Simulation summary

| compound | system | method | remark | binding energy Eb of the carbon 1s level with respect to the vacuum level of the surface without adsorbates (calibrated to one measured line) [eV] |
|---|---|---|---|---|
| α-cristobalite SiO2(101) with 4.9 single silanols per nm² | C atom (in C6H15HfN2; bonded to 3 H and C; 2.5 Å above the adsorbate-free surface's top heavy atom) of the adsorbed product of the step O-Hf(NEtMe)3* → O-Hf(NEtMe)(NMeCHMe)* + HNEtMe (earlier: Hf(NEtMe)4 binds at O-H and loses NEtMe as HNEtMe), coverage 0.61 per nm² | PBEsol ΔSCF on r2SCAN+rVV10 geometries | its lab check passed, but had no case like this; the product may have lower forms | 289.34 |